Calculated properties

a shorted capacitor of polar (Pca21) ZrO2 (001) between B-ended ZrB2(0001) electrodes, 8 cation planes thick, AlB2-type ZrB2 strained to fit the film, abrupt single-domain model, polarization counted from cubic fluorite by r2SCAN+rVV10 (remark: this method missed its lab check; includes any change in the interface's bonding) => change in the electron barrier on polarization switching (pointing away from the electrode minus toward it) -0.14 eV, change in the electron barrier on polarization switching (pointing away from the electrode minus toward it, scaled to a thick film) -0.12 eV, effective screening length -0.010 Å
clean W(110) surface, tricarbonyl(cycloheptatriene)molybdenum adsorbed on a full inhibitor layer of acetylacetone (enol) (bound by Hacac → C5H7O2* + ½ H2; 2.7 per nm²), less one molecule per cell,, 1.48 nm² supercell by rev-vdW-DF2//r2SCAN+rVV10 (remark: not checked against measurements) => molecular adsorption energy (negative if bound) -3.54 eV
C vacancy close to the SiO₂/4H-SiC interface, SiO₂ covering both polar faces of the 4H-SiC, in 4H-SiC, 5.8 Å from interface 2 on the C face (0001̄) facing SiO₂, bonded to 4 Si by TASK (remark: one site in one model; the same calculation in HSE06 missed its lab check) => effective correlation energy U (charge +1) 0.13 eV, effective correlation energy U (charge 0) 0.94 eV, effective correlation energy U (charge -1) -0.11 eV
gas-phase reaction Mn2(CO)10 → 2 Mn(CO)5 by ωB97M-V//PBE0-D3(BJ) (remark: not checked against measurements; unsure, as CCSD(T) disagrees; the dimer is a loose pair) => dissociation enthalpy at 298 K 158.8 kJ/mol, Gibbs energy of reaction at 298 K and 1 bar 93 kJ/mol, Gibbs energy of reaction at 500 K and 1 bar 46 kJ/mol, Gibbs energy of reaction at 700 K and 1 bar 0.0 kJ/mol
CH3CCH adsorbed on N/Ti-terminated TiN(100) by rev-vdW-DF2 (remark: this method missed its lab check) => adsorption energy (negative if bound) -0.63 eV, formation energy (against CH4(g) and H2(g)) 4.21 eV
amorphous HfSiO₄ with one added Ir atom, charge state 0, averaged over cells by HSE06 on r2SCAN geometries (remark: not checked against measurements; a learned potential made the glass) => barrier to migrate 10 Å from its lowest site 2.19 eV
amorphous oxide of In and Zn in the atomic ratio 1:5, Zn atom (bonded to 4 O at 1.97 to 2.09 Å), non-defective cell, melt-quench realization 2 by r2SCAN (remark: such values missed their lab check; a learned potential made the glass) => quadrupole coupling C_Q of ⁶⁷Zn 21.2 MHz, field-gradient asymmetry η 0.49
the gas-phase dissociative ionization e⁻ + Si(vinyl)F → Si(vinyl)⁺ + F + 2 e⁻ by r2SCAN-D4//ωB97X-D3(BJ) (remark: not checked against measurements) => thermochemical threshold energy at 0 K 13.07 eV
NH3 adsorbed on bare NiSi(010), in the setting Pnma, whose b is the shortest axis, coverage 0.89 per nm², intact by rev-vdW-DF2 (remark: not checked against measurements; the thin slab distorts; the surface is metastable, as it has a lower form) => adsorption energy (negative if bound) -1.13 eV
amorphous oxide of In and Ga in the atomic ratio 3:1, In atom (bonded to 6 O; 3.04 Å from the defect) at interstitial H (charge -1; as H on metal; nearest metals In at 1.8 Å, In at 2.2 Å, In at 2.5 Å, In at 3.0 Å and In at 3.1 Å) by HSE06 on r2SCAN geometries (remark: such values missed their lab check, which had only other elements; a learned potential made the glass; usually not the lowest form at this charge) => quadrupole coupling C_Q of ¹¹⁵In 192 MHz
clean Cu(110) surface after uptake of 1.4 H atoms/nm², removal of one surface atom as Cu(g), 0.72 nm² surface cell by RPBE//r2SCAN+rVV10 (remark: not checked against measurements; an upper bound) => removal energy (at the easiest site found, with any ligands taken from the surface) 3.27 eV
rutile TiO2, (100) film at +2% biaxial strain, space group Pnn2, the ideal rutile cell's axes by r2SCAN+rVV10 (remark: not checked against measurements) => lattice constant a 4.478 Å, lattice constant b 4.676 Å, lattice constant c 3.010 Å, volume per formula unit 31.51 Å³
galena (lead monosulfide), Ta at an interstitial site by HSE06 + a hydrogenic model with r2SCAN's band mass (remark: a lower state may be missing; spin-orbit coupling matters here, and is left out; less sure for a partly filled d or f shell; an unsure finite-size correction; this method missed its lab check) => transition level above valence band (+5/+4) 0.78 eV, transition level below conduction band (+5/+4) 0.03 eV
Pt(MeCp)Me3 adsorbed on β-Si3N4(0001) with 6.0 F and 6.0 NH per nm², molecular adsorption, coverage 0.67 nm⁻² by r2SCAN+rVV10 => shortest nonbonded distance from adsorbate Pt to surface F 3.45 Å, largest change in Pt-C bond length on adsorption 0.020 Å
single molybdenum adatom on Ta(110) whose surface layer is a quarter Mg by r2SCAN+rVV10 (remark: the added element's arrangement is assumed) => distance to the nearest Ta atom (at the easiest hop's saddle) 2.37 Å, height above the clean surface's outermost atom (at the easiest hop's saddle) 1.51 Å, Bader charge (at the easiest hop's saddle) -0.48 e, magnitude of its Hirshfeld spin moment (at the easiest hop's saddle) 2.94 μB
Si₂Cl₆ adsorbed on hydroxylated wurtzite ZnO(101̄0), with 3.0 terminal OH, 3.0 bridging OH and 3.0 H₂O per nm², molecular adsorption, coverage 0.75 nm⁻² by r2SCAN+rVV10 (remark: at best metastable, as a reacted form is lower in r2SCAN+rVV10; a bond of the surface opens) => net Bader charge on the adsorbate -0.02 e, vacuum level shift on adsorption 1.17 eV